{"formula": "Ge1 Hf1 Mn1", "sg": "#62", "xc": "r²SCAN", "largest spin moment within a sphere [μB]": 3.31, "best other order less best altermagnet [meV per magnetic atom]": -38}
{"formula": "Ge1 Sn1 Sr2", "sg": "#38", "xc": "r²SCAN", "nearest neighbours (Sn–Ge) [Å]": 2.80, "nearest neighbours (Sr–Ge) [Å]": 3.33}
{"formula": "Ca2 Cu1 Mg3", "sg": "#194", "xc": "r²SCAN", "states at the Fermi level [per eV per atom]": 0.65}
{"formula": "Br10 Co1 Pr6", "sg": "#2", "xc": "r²SCAN+rVV10", "energy of formation [eV per atom]": -1.8}